the gas-phase dissociation TaF4(NCO)⁺ → TaF3(NCO)⁺ + F by ωB97M-V//ωB97X-D3(BJ) (remark: not checked against measurements) → dissociation energy at 0 K 2.23 eV
bare Ir(111), O atom (bonded to O, and to Ir of the surface; one of 2 alike) of intact adsorbed O2, coverage 0.98 per nm² by RPBE ΔSCF on r²SCAN+rVV10 geometries → core-level O 1s binding energy (from the Fermi level, calibrated to one measured line) 530.84 eV
Σ3 (775̄)/(1̄ 1̄ 11)[11̄0] asymmetric tilt grain boundary in fcc Al by r2SCAN → radius of the largest interstitial hole, to the nearest nucleus 2.13 Å
perovskite CaTiO₃ supercell of 8 formula units with 2 Ti replaced by Ta and 1 Ca removed, minimum-energy configuration among those sampled, fully optimized, P1 symmetry, a ≤ b ≤ c in pseudocubic notation, monodomain, clamped-cell response at 0 K by PBEsol (remark: the same calculation in r2SCAN+rVV10 missed its lab check; the cell is polar, so this may be a frozen ferroelectric's response; r2SCAN+rVV10 overestimates undoped CaTiO3's permittivity) → mean static permittivity 104, static permittivity along a 124, static permittivity along b 133, static permittivity along c 54.0
amorphous In-Ga-Zn-O (In:Ga:Zn = 5:1:3), Ga atom (neighbours O at 1.80, 1.84 and 1.91 Å; H at 1.65 Å; nearest metal Zn at 3.15 Å; 1.65 Å from the defect) at an O vacancy holding one H (charge -1; as H on metal; the missing O was bonded to 2 In, 1 Ga and 1 Zn; nearest metals Ga at 2.0 Å, In at 2.2 Å, In at 2.2 Å, Zn at 2.3 Å and In at 3.4 Å) by HSE06 on r²SCAN geometries (remark: such values missed their lab check; a learned potential made the glass; it may ionize in a larger cell; metals trap two of the electrons, and in HSE06 such forms are almost never as stable as charge +1) → quadrupole coupling C_Q of ⁷¹Ga -21.6 MHz, field-gradient asymmetry η 0.10
the reaction CH2CH* + O* → C2H2* + OH* on Mo(321) by harmonic transition-state theory on RPBE//rev-vdW-DF2 → log10 of the forward rate constant in s⁻¹ (200 °C, per site at unit coverages) 1.6, log10 of the forward rate constant in s⁻¹ (300 °C, per site at unit coverages) 3.7, log10 of the forward rate constant in s⁻¹ (400 °C, per site at unit coverages) 5.1, log10 of the backward rate constant in s⁻¹ (300 °C, per site at unit coverages) -0.6
CH₃OH(ads) → CH₃(ads) + OH(ads) on NbSi₂(101̄2) with Si termination by optB88-vdW//rev-vdW-DF2 (remark: not checked against measurements) → reaction energy (each species adsorbed separately) -1.89 eV
HfO₂:(Al,Nb) in the polar Pca2₁ phase, on 6.25% and 6.25% of cation sites respectively, (001) film, 0% biaxial strain, Hf₂₈Al₂Nb₂O₆₄ SQS cell, single domain, axis 1 = long axis, axis 3 ∥ P (fluorite reference) by r²SCAN+rVV10 → clamped-ion piezoelectric constant e33 0.59 C/m², internal-strain part of the piezoelectric constant e33 -2.10 C/m², clamped-ion elastic constant C33 460 GPa